First-principles data

Rb2Si4O9 (P63/m) by r²SCAN+rVV10 => magnetic moment 0.00 μB per atom
Hf2BN (P63/mmc) by r2SCAN meta-GGA => magnetic moment 0.00 μB per atom